DFT results

Task: estimate the HISS result for the (010) facet of FePdSb4 (iron palladium antimonide) (P2_1/c, #14) (12.7 Å film) (remark: doubtful: the cells may differ in a second way, such as a distortion that only some of them made, so their differences needn't come from the stated change).
Answer: electronic DOS in a window of about ±0.2 eV centered on the Fermi energy 0.179 states/eV per atom